The (11-20) surface of CSi2 (space group P3m1) (4.8 Å film) was studied in DFT (PBEsol), where its specific surface energy equals 1.65 J/m².
Within MACE-MPA-0 (machine-learned potential), MnV3Al2B4 (space group Cm) is found to have a vt (polycrystal) of 5.342 km s⁻¹ and a Debye temperature ΘD from the average sound velocity of 820.4 K.
Within DFT-LDA, the In2GaP3 (100) surface (space group Imm2) (8.0 Å slab) is found to have a specific surface energy of 0.81 J/m².
Within PET-OMAD-S (machine-learned potential), V_Zn[0] in KZnBi (space group P4/nmm) (24-atom cell, chemical potentials of the pure elements) is found to have a formation energy of 0.77 eV.
Within DFT (PBEsol), the In4AlP2As3 (100) surface (space group I-4m2) (4.2 Å slab) is found to have an electron affinity χ of 3.66 eV.
the W2Mo (001) surface (space group I4/mmm) (14.2 Å slab) was studied in DFT (PBEsol), where its WF equals 4.20 eV.
Within r2SCAN meta-GGA, CuBr2 (copper dibromide) (space group C2/m) (remark: doubtful: it includes the strain energy of another functional's geometry) is found to have an enthalpy of formation of -0.51 eV per atom. When CuBr2 (C2/m) is measured, the formation enthalpy is -139 kJ/mol, or -0.48 eV/atom (298 K).
Within SevenNet-l3i5 (machine-learned potential), H_i[0] in CsCl-type LiHg (space group Pm-3m) (Hg-rich limit, 32-atom supercell) is found to have a formation energy of 0.32 eV.